First-principles data

| Compound | Symmetry | Functional | Result |
|---|---|---|---|
| SrLaCuTe$_3$ | Pnma, no. 62 | HSE06 | calculated least direct gap 1.38 eV; calculated band gap with spin-orbit coupling 1.15 eV; calculated least direct gap with spin-orbit coupling 1.15 eV |
| C$_{12}$H$_9$Cl$_4$NO$_2$ | P$\bar{1}$, no. 2 | r²SCAN+rVV10 | calculated least direct gap 2.81 eV |